Computed values

TeSe3O (P1), -1% biaxial strain in the (010) plane / r2SCAN+D3(BJ)-ATM / energy relative to the unstrained cell 0.371 meV/atom / mean in-plane stress, positive in tension -0.225 GPa
Hf2TaS2Se4 (P3m1) / rSCAN / density of states within about 0.2 eV of the Fermi level 0.276 states/eV per atom
Ca2Ag (I4/mmm) / r²SCAN / volume 30.7 Å³ per atom
Sr-Pd-Cu compound Sr$_2$PdCu (R3m), (11$\bar{2}$0) in-plane biaxial strain of -3%, no out-of-plane cell relaxation / GGA-PBEsol / lowest optical phonon at the zone centre (negative if imaginary) 77.33 cm⁻¹
ordered CuZn$_2$Ge$_{0.5}$Si$_{0.5}$ (P$\bar{6}$m2) / GGA-PBEsol / density of states within about 0.2 eV of the Fermi level 0.328 states/eV per atom / elastic constant C11 125.7 GPa / elastic constant C12 127.3 GPa / elastic constant C13 64.89 GPa / elastic constant C33 132.7 GPa / elastic constant C44 -1.46 GPa
rubidium tungsten sulfide (Rb$_3$WS$_4$) (I$\bar{4}$3m) / LDA / volume 28.9 Å³ per atom
Al1 Ga2 O7 Sb1 (Cm) / GGA-PBEsol (remark: without LO-TO splitting) / top optical phonon 906 cm⁻¹
magnesium zirconate (MgZrO$_3$) (R$\bar{3}$c) / r2SCAN+D3(BJ) / theoretical band gap 4.75 eV
barium phosphide (BaP$_3$) (C2/m), (100)-plane biaxial strain: +2% / PBEsol on HSE06 bands + SOC / electron mobility at 300 K (mean over directions) 68.16 cm²/(V s) / electron mobility at 300 K (in the strained plane, on average) 80.33 cm²/(V s) / electron mobility at 300 K (normal to the strained plane) 43.81 cm²/(V s) / hole mobility at 300 K (mean over directions) 32.96 cm²/(V s) / hole mobility at 300 K (in the strained plane, on average) 37.37 cm²/(V s) / hole mobility at 300 K (normal to the strained plane) 24.13 cm²/(V s)
BaSnF6 (R-3m), -1% uniaxial strain along [11-20] / PBEsol+D3 / volume 14.9 Å³ per atom
tin platinum sulfide (SnPt$_3$S$_8$) (C2/m) / r2SCAN+D3(BJ) / volume 19.8 Å³ per atom
Hf1 Pt2 S2 Se4 (Cm) / r2SCAN+D3(BJ) / theoretical band gap 0.80 eV
Tl-Cu-Bi compound TlCu$_2$Bi (Pmmn) / GGA-PBEsol / bulk modulus 77 GPa
barium indium aluminum germanide (BaInAlGe$_2$) (P3m1) / HSE / lowest optical phonon at the zone centre (negative if imaginary) 52.28 cm⁻¹
MgHfF6 (C2/m) / rev-vdW-DF2 / volume 15.9 Å³ per atom
Ba1 I1 O6 Rb1 Sr1 (R3) / r²SCAN / volume 18.4 Å³ per atom